Simulation summary

the reaction Cu(P(CH3)3)(Cp)* → Cu(Cp)* + P(CH3)3* on Al-terminated θ-CuAl2(001) precovered with 15.9 Al per nm² (supercell area of 1.83 nm²) was studied in r2SCAN+rVV10//rev-vdW-DF2 (remark: the same calculation in rev-vdW-DF2 missed its lab check on clean surfaces' barriers; an adsorbed state may be short-lived), where its forward activation barrier from the adsorbed reactant equals 0.54 eV.

Within optB88-vdW//rev-vdW-DF2, the reaction Mo((CH3)3CN)2(N(CH3)2)2* → Mo(CH3C(CH2)(CH3)N)((CH3)3CN)(N(CH3)2)2* + H* on Mo(321) precovered with 3.0 N(CH3)2 per nm² (supercell area of 1.67 nm²) (remark: the same calculation in rev-vdW-DF2 missed its lab check on clean surfaces' barriers; the program warned about an electronic state; an adsorbed state may be short-lived) is found to have a forward activation barrier from the adsorbed reactant of 0.76 eV.

the reaction SiCl4* → SiCl3* + Cl* on Si-terminated MnP-type RhSi(011) (axes b < a < c) precovered with 3.8 CH2CHCH2 per nm² (supercell area of 1.58 nm²) was studied in optB88-vdW//rev-vdW-DF2 (remark: the same calculation in rev-vdW-DF2 missed its lab check on clean surfaces' barriers; the layer rearranges into a lower form than its reference; counts from the reactant's rearranged layer; the top may be too high, as its layer is in a higher form than the reactant's; the barrier may be too low, as DFT didn't follow the whole path), where its forward activation barrier from the adsorbed reactant equals 1.94 eV.

Within optB88-vdW//rev-vdW-DF2, the reaction Ni(CH2CHCH2)2* → Ni(CH2CHCH2)(CH2CHCH)* + H* on Ni/Si-terminated NiSi(111) precovered with 2.6 H per nm² (1.16 nm² cell) (remark: the same calculation in rev-vdW-DF2 missed its lab check on clean surfaces' barriers; the layer rearranges into a higher form than its reference, and a lower one may exist) is found to have a forward activation barrier from the adsorbed reactant of 1.02 eV and a saddle-point energy with respect to the gaseous reactant of -1.34 eV.

the reaction Ru(hfac)2(CO)2* → Ru(CF3C(O)CC(CF3)O)(hfac)(CO)2* + H* on Ru(0001) precovered with 3.8 CO per nm² (1.59 nm² cell, hfac: hexafluoroacetylacetonate) was studied in RPBE//rev-vdW-DF2 (remark: the barrier may be too high, as the path starts above the reactants' lowest state; the reactant is unbound in this method, so this means little), where its forward activation barrier from the adsorbed reactant equals 2.38 eV.

Within r2SCAN+rVV10//rev-vdW-DF2, the reaction SiH3Cl* → SiH3* + Cl* on Co/Si-terminated CoSi(100) precovered with 13.7 Si per nm² (1.17 nm² cell) (remark: the same calculation in rev-vdW-DF2 missed its lab check on clean surfaces' barriers; the slab's lower magnetic state isn't used) is found to have a forward activation barrier from the adsorbed reactant of 0.73 eV, an activation barrier for the back reaction starting from separately adsorbed products of 1.87 eV and a saddle-point energy with respect to the gaseous reactant of 0.38 eV.

Within r2SCAN+rVV10//rev-vdW-DF2, the reaction SiCl4* → SiCl3* + Cl* on Si-terminated tetragonal MoSi2(112) precovered with 2.4 (CH3)3CN per nm² (1.65 nm² cell) (remark: the same calculation in rev-vdW-DF2 missed its lab check on clean surfaces' barriers; the barrier may be too high, as the path starts above the reactants' lowest state; the surface itself rearranges; the layer rearranges into a higher form than its reference, and a lower one may exist; the barrier may be too low, as DFT didn't follow the whole path) is found to have a forward activation barrier from the adsorbed reactant of 1.88 eV and a saddle-point energy with respect to the gaseous reactant of 1.46 eV.

the reaction SiH3CH3* → CH3* + SiH3* on Si-terminated Mo3Si(110) precovered with 5.9 I per nm² (1.35 nm² cell) was studied in r2SCAN+rVV10//rev-vdW-DF2 (remark: the same calculation in rev-vdW-DF2 missed its lab check on clean surfaces' barriers; the layer rearranges into a higher form than its reference, and a lower one may exist), where its forward activation barrier from the adsorbed reactant equals 1.54 eV and its saddle-point energy with respect to the gaseous reactant equals 1.31 eV.

Within rev-vdW-DF2, Rh(acac)(CO)₂* = Rh(CO)₂* + acac* on Rh(211) (H precoverage 11.2 nm⁻²) (1.78 nm² cell, acac: acetylacetonate) (remark: this method missed its lab check on clean surfaces' barriers) is found to have a forward activation barrier from the adsorbed reactant of 0.36 eV, a saddle-point energy with respect to the gaseous reactant of -2.65 eV and a TS energy shift, covered minus clean surface, gas-referenced of 1.14 eV.

Within RPBE//rev-vdW-DF2, the reaction CHN(C)CHCHN* → CHCHN* + CHNC* on Co/Si-terminated CoSi2(110) (remark: the surface itself rearranges; the barrier may be far too high, as the path may not begin at the reactant's lowest pose) is found to have a forward activation barrier from the adsorbed reactant of 0.47 eV.

the reaction tmeda* → CH3N(CH3)CH2CH2* + N(CH3)2* on Al-terminated Ni2Al3(10-11) (tmeda: tetramethylethylenediamine) was studied in r2SCAN+rVV10//rev-vdW-DF2 (remark: the same calculation in rev-vdW-DF2 missed its lab check), where its forward activation barrier from the adsorbed reactant equals 1.07 eV and its saddle-point energy with respect to the gaseous reactant equals -0.69 eV.

Within optB88-vdW//rev-vdW-DF2, the reaction Hf(NH3)CpCl* → Hf(NH3)(Cp)* + Cl* on Hf/N-terminated HfN(100) (remark: the same calculation in rev-vdW-DF2 missed its lab check) is found to have a forward activation barrier from the adsorbed reactant of 0.47 eV.